{"compound": "NbWRuC3", "space_group": "Amm2", "method": "GGA-PBEsol", "polycrystalline longitudinal sound velocity [km/s]": 7.665, "polycrystalline shear wave velocity [km/s]": 4.466, "Debye temperature (elastic) [K]": 677.5}
{"compound": "Na₅PS", "space_group": "P4/mmm, no. 123", "method": "GGA-PBEsol", "remark": "doubtful", "directional harmonic mean hole mass ⟨1/mh*⟩⁻¹ [mₑ]": 0.697}
{"compound": "Pb₂SnI₆", "space_group": "R3̄m, no. 166", "method": "rVV10", "min. optical phonon freq. at Γ (imag. as negative) [cm^-1]": 15.16}
{"compound": "CaMg₂Ga₂N₄", "space_group": "Cm, no. 8", "method": "r²SCAN", "static relative permittivity": 16.5}
{"compound": "ordered Mg₀.₅Zn₀.₅S", "space_group": "P3m1, no. 156", "system": "(0001) in-plane biaxial strain of -1.2%", "method": "r²SCAN", "cell parameter a [angstrom]": 3.859, "unit-cell edge length c [angstrom]": 6.433, "mass density [g cm⁻³]": 3.079, "⟨dNN⟩ [angstrom]": 2.354, "shortest Zn–X distance (X in the first shell) [angstrom]": 2.331, "d_max from Zn to its first coordination shell [angstrom]": 2.358}
{"compound": "chalcopyrite ZnSiN₂", "method": "GGA-PBEsol", "volume [Å3/atom]": 10.2}
{"compound": "Lu₆TeS₁₂", "space_group": "R3̄, no. 148", "method": "MS1", "remark": "doubtful: it includes the strain energy of another functional's geometry", "heat of formation [eV per atom]": -1.58}
{"compound": "Al₅P₃AsSb", "space_group": "R3m, no. 160", "system": "using the Ga₅P₃AsSb cell parameters", "method": "GGA-PBEsol", "DOS near EF (about ±0.2 eV) [states/eV per atom]": 0.044}
{"compound": "YTaAs", "space_group": "I4/mmm, no. 139", "system": "(001) in-plane biaxial strain of +2.25%", "method": "PET-OMAD-S (machine-learned potential)", "energy relative to the unstrained structure [meV/atom]": 14.02, "half-trace of the in-plane stress tensor (compression negative) [GPa]": 4.938}
{"compound": "LiCa₂PO", "space_group": "P4/mmm, no. 123", "method": "MACE-MPA-0 (machine-learned potential)", "min. optical phonon freq. at Γ (imag. as negative) [cm^-1]": 86.81}
{"compound": "Ba₂CdS₃", "space_group": "Immm, no. 71", "method": "HSE", "calculated minimum direct band gap [eV]": 2.776}
{"compound": "HfSnPtSeS5", "space_group": "P1", "method": "rVV10", "conduction-band effective mass [mₑ]": 0.62}
{"compound": "YHTe2", "space_group": "P21/m", "method": "GLLB-SC", "directional harmonic mean hole mass ⟨1/mh*⟩⁻¹ [mₑ]": 0.387}
{"compound": "MnGaGe", "space_group": "P4/nmm, no. 129", "system": "-0.8% [100] uniaxial strain", "method": "AM05", "net magnetization [μB per atom]": 0.56, "observed": "unstrained MnGaGe (Cu2Sb type, P4/nmm): saturation moment per atom 0.553 μB"}
{"compound": "Ba₃Ti₂O₇", "space_group": "Fmm2, no. 42", "system": "-0.75% [010] uniaxial strain", "method": "r²SCAN", "cell parameter a [angstrom]": 5.711, "b [angstrom]": 21.08, "unit-cell edge length c [angstrom]": 5.731, "mass density [g cm⁻³]": 5.967, "⟨dNN⟩ [angstrom]": 2.119, "shortest Ba–X distance (X in the first shell) [angstrom]": 2.733}
{"compound": "KSbS₂", "space_group": "C2/c, no. 15", "system": "-0.75% [010] uniaxial strain", "method": "PET-MAD-S 1.6+D3(BJ) (machine-learned potential)", "volume [Å3/atom]": 28.4}